Computed values

AlPO4 [F-43m], on the lattice of AlVO4 by GGA-PBEsol (remark: without LO-TO splitting) → top zone-centre optical mode 938 cm-1
SrPdAl3 [I4mm] by HSE06 (remark: without LO-TO splitting) → top zone-centre optical mode 287 cm-1